Computed values

layered hexagonal AlN in P6₃/mmc, -1.2% [0001] uniaxial strain; PBE; lowest zone-center optical phonon frequency (negative if imaginary) 281.9 cm^-1; mean electronic dielectric constant ε_∞ 4.647; directionally averaged long-wavelength refractive index 2.156; vs lab value: unstrained AlN (P63mc): electronic permittivity = 4.6; unstrained AlN (wurtzite, P63mc): refractive index = 2.15 (300 K, infrared)